Within HSEsol+SOC, Re<sub>3</sub>S<sub>5</sub>Te<sub>3</sub>Ti in No. 156 is found to have a calculated band gap of 0.00 eV.
AlAsB<sub>2</sub>P<sub>2</sub> in No. 119 was studied in hybrid DFT (HSE06), where its calculated band gap equals 1.35 eV.
C<sub>7</sub>Ge<sub>5</sub>Ti<sub>2</sub> in No. 160 (+2.4% isotropic strain within the (0001) plane) was studied in WC, where its calculated band gap equals 0.99 eV.
Ca3PIBr2 in P4/mmm was studied in B1WC, where its calculated band gap equals 2.26 eV.